Li2BeSnTe4 in Pm, monoclinic, (10-1) slab
functional: r2SCAN+rVV10
remark: perhaps lowered by a distortion
surface energy: 0.40 J/m²

PdRe2O8 in C222_1, orthorhombic
functional: rev-vdW-DF2
magnetic moment: 0.00 μB per atom

zeta-V2O5, temperature: 300
functional: r²SCAN
lattice thermal conductivity along c at 300 K by the Boltzmann equation in r2SCAN: 4.11 W/(m K)
lab value: V2O5 (Pmmn): thermal conductivity = 4.4 W/(m K) (298 K)

HfTa2Nb5 in R3m, rhombohedral
functional: anisotropic Eliashberg theory in r2SCAN
superconducting temperature by anisotropic Eliashberg theory in r2SCAN: 11.8 K